Calculated properties

1. D8m Si3W5, at 12 GPa: DFT-r2SCAN N(E) within ~0.4 eV of EF 0.501 states/eV per atom
2. Co4Nb5W in P4/mmm: PET-OMat-S (machine-learned potential) (remark: doubtful: it relaxed to a cell whose proportions differ from the given one's by over 8%) volume 15 Å3/atom
3. Ba2PbWO6 in C2/m: DD-RSH-CAM calculated lowest direct bandgap 3.383 eV
4. GdMn2Si2 in I4/mmm, +0.8% biaxial strain in the (001) plane: PBEsol+DMFT long-time d-shell moment in the paramagnet (maximum over sites) 1.878 μB, largest instantaneous d-shell moment m_inst 2.577 μB
5. BiIn2Se in Imma: DFT-r2SCAN volume 28 Å3/atom
6. AsLaPdRhSb in P4/nmm, (001) plane strained biaxially by -4.5%: WC calculated energy gap 0.0 eV
7. Co2Ga2IrNi3 in P-4m2, (001) plane strained biaxially by +1.5%: AM05 net magnetic moment μ 0.5 μB/atom
8. AsMg2O6Y in R3, R3 chemical order, 23% hetero-pairs: MACE-MPA-0 (machine-learned potential) volume 11 Å3/atom